DFT results

SevenNet-l3i5 (machine-learned potential) predicts that Pb5 S3 Sn1 Te3 [No. 156] has a ΔE_f of -0.4 eV atom⁻¹.
PBE+U gives Co2 F5 K1 [No. 74] a ΔE_f of -2.5 eV atom⁻¹.
PET-OMat-S (machine-learned potential) gives Ge2 Si7 Sn3 [No. 8] (uniaxial strain ∥ [001]: -1.2%) a strain energy per atom of 0.865 meV per atom and a uniaxial stress σ (positive in tension) of -0.896 GPa.
rVV10 predicts that Re2 S3 Te5 Ti2 [No. 156] has a mass density of 6.906 g/cm³, a mean nearest-neighbour distance of 2.639 Å, a lattice parameter along the a axis of 3.566 Å, a unit cell dimension c of 26.26 Å and an average distance from the Ti site to its 6 nearest neighbors of 2.708 Å.